Simulation summary

PET-MAD-S 1.6 (machine-learned potential) predicts that La4SbSe2S in Fmmm has a bulk modulus of 66 GPa.
DFT (PBEsol) gives V$_\text{O}^{×}$ in Bi$_4$Ba$_3$O$_{12}$ in No. 204 (38 atoms per supercell) a density of states within about 0.4 eV of the Fermi level of 0.092 states/eV per atom.
PET-OMat-S (machine-learned potential) predicts that Y4Ag2ZnAl in R-3m has a shear modulus (Hill average) of 25.58 GPa, a Young's modulus (Hill average) of 67.36 GPa, an elastic constant C11 of 101.9 GPa, an elastic constant C12 of 45.63 GPa, an elastic constant C13 of 36.90 GPa and an elastic constant C33 of 109.2 GPa.
r²SCAN+rVV10 predicts that the (11$\bar{2}$0) face of Cu$_5$Ni$_2$Co in No. 160 (slab thickness = 6.2 Å) has a density of states within about 0.2 eV of the Fermi level of 0.542 states/eV per atom, a spin polarisation near the Fermi level of -46.95 % and a largest spin moment on one atom of 2.146 μB.